Simulation summary

crystal & system & method & remark & ZPE correction to the solution energy at the lowest-energy site, relative to gaseous Br$_{2}$ [eV] \\
\hline
single Br atom inserted into amorphous Ti$_{37}$Al$_{27}$C$_{36}$ & averaged over cells & r2SCAN & not checked against measurements; a most stable site has a host atom moved to another place, and a lower one may have been missed; a site's energy may be too low, if the glass itself settled; the glass itself settled at a site, which makes this unsure; a learned potential made the glass & 0.02 \\